(100) surface of β-ZrF4 with one ZrF4 unit added, ligand transfer F* + HBr → Br* + HF, which hands Br to the added Zr atom (originally bonded to 6 F), 1.54 nm² slab cell / HSE06-D3(BJ)//r2SCAN+rVV10 (remark: not checked against measurements) / energy of the lowest-energy bound state located relative to the separated reactants -0.61 eV / energy of the separated products relative to the most strongly bound state found 0.78 eV
5-fold site of α-AlF3(01-12), ligand transfer F* + GeCl4 → Cl* + GeFCl3, which hands Cl to a top Al atom (originally bonded to 5 F), 1.92 nm² slab cell / ωB97M-V//r2SCAN+rVV10 (remark: not checked against measurements) / energy of the lowest-energy bound state located relative to the separated reactants -1.05 eV
HfF4(100), ligand transfer F* + SiBr4 → Br* + SiFBr3, which hands Br to a top Hf atom (originally bonded to 6 F), 1.52 nm² cell / r2SCAN+rVV10 (remark: not checked against measurements) / energy of the lowest-energy bound state located relative to the separated reactants -0.92 eV
(110) surface of MgF2, ligand transfer F* + SiCl3(CH3) → Cl* + SiFCl2(CH3), which hands Cl to a top Mg atom (originally bonded to 5 F), 1.58 nm² slab cell / r2SCAN+rVV10 (remark: not checked against measurements) / energy of the lowest-energy bound state located relative to the separated reactants -1.34 eV
fluorinated β-Ga2O3(010), with 11.6 F per nm², ligand transfer F* + SiHCl(CH3)2 → H* + SiFCl(CH3)2, which hands H to a top Ga atom (originally bonded to 3 F and 2 O), 1.37 nm² cell / rev-vdW-DF2//r2SCAN+rVV10 (remark: not checked against measurements; the surface is metastable, as it has a lower form) / energy of the lowest-energy bound state located relative to the separated reactants -1.67 eV / energy of the separated products relative to the most strongly bound state found 0.90 eV
(01-12) surface of InF3, ligand transfer F* + B(CH3)3 → CH3* + BF(CH3)2, which hands CH3 to a top In atom (originally bonded to 6 F), 1.17 nm² slab cell / HSE06-D3(BJ)//r2SCAN+rVV10 (remark: not checked against measurements) / energy of the lowest-energy bound state located relative to the separated reactants -1.14 eV / energy of the separated products relative to the most strongly bound state found 1.05 eV
ScF3(100) at its sixfold site, ligand transfer F* + Hacac → acac* + HF, which hands acac to a top Sc atom (originally bonded to 6 F), 1.62 nm² cell / RPBE//r2SCAN+rVV10 (remark: not checked against measurements) / energy of the lowest-energy bound state located relative to the separated reactants -0.87 eV / energy of the separated products relative to the most strongly bound state found 0.72 eV
MgCl2(10-14), ligand transfer Cl* + Sn(acac)2 → acac* + SnCl(acac), which hands acac to a top Mg atom (originally bonded to 5 Cl), 1.56 nm² cell / r2SCAN+rVV10 (remark: not checked against measurements) / energy of the lowest-energy bound state located relative to the separated reactants -1.82 eV / energy of the separated products relative to the most strongly bound state found 1.22 eV
(110) surface of ZnF2, ligand transfer F* + SiHCl(CH3)2 → Cl* + SiHF(CH3)2, which hands Cl to a top Zn atom (originally bonded to 5 F), 1.65 nm² slab cell / r2SCAN+rVV10 (remark: not checked against measurements) / energy of the lowest-energy bound state located relative to the separated reactants -1.88 eV / energy of the separated products relative to the most strongly bound state found 1.21 eV
amorphous-state HfOF2, ligand transfer F* + SiHCl(CH3)2 → Cl* + SiHF(CH3)2, which hands Cl to a top Hf atom (originally bonded to 6 F), 1.39 nm² slab cell / r2SCAN+rVV10 (remark: not checked against measurements; one site of one small amorphous model) / energy of the lowest-energy bound state located relative to the separated reactants -1.41 eV / energy of the separated products relative to the most strongly bound state found 1.28 eV